Formula & System & Method & Remark & Result \\
\hline
interstitial hydrogen in amorphous indium gallium zinc oxide (In:Ga:Zn = 5:1:3) & mean over O sites bonded to 2 In + 2 Zn & r2SCAN meta-GGA & a learned potential made the glass; not checked against measurements & energy relative to the average O site (charge +1) -0.01 eV \\
c-Si & technetium interstitial, charge -1, spin 1, about Td symmetry, nucleus: Si with 4 Si at 2.36 Å, 6.08 Å from the atom with the most spin, mean of 24 alike & DD-PBE0 on HSE06 geometries & sensitive to the k-mesh; the isotropic part lacks core polarization & isotropic ²⁹Si hyperfine coupling a -3.53 MHz; axial ²⁹Si hyperfine coupling b (A∥ = a + 2b) -0.31 MHz \\
corundum-type Ga2O3 & hydrogen interstitial, charge +1, no free-carrier scattering, 1e20 defects/cm³, averaged over directions & HSE06 (partly with r2SCAN force constants) + T-matrix and Boltzmann transport & the same calculation in r2SCAN missed its lab check on dopants that give free carriers; the defect's scattering is probably a little low & lattice thermal conductivity at 200 K 22.6 W/(m K); lattice thermal conductivity at 400 K 10.1 W/(m K); lattice thermal conductivity at 600 K 6.73 W/(m K) \\
amorphous oxide with a metal composition of In:Ga:Zn = 3:1:2 & Zn atom (bonded to 5 O; to 4 O without the defect; 3.53 Å from the defect) at interstitial H (charge -1; as a hydroxyl; nearest metals In at 2.4 Å, In at 2.5 Å, Ga at 2.6 Å, Zn at 2.7 Å and Zn at 2.8 Å) & r2SCAN meta-GGA & not checked against measurements; a learned potential made the glass; metals trap two of the electrons, and in HSE06 such forms are almost never as stable as charge +1; without the cell's charged background, about 0.2 eV higher per unit of positive charge; with the core hole its sign may differ & initial-state Zn 1s binding-energy shift (relative to its element's mean in the defect-free film) 0.04 eV; initial-state Zn 1s binding-energy shift (relative to the same atom without the defect) -0.16 eV \\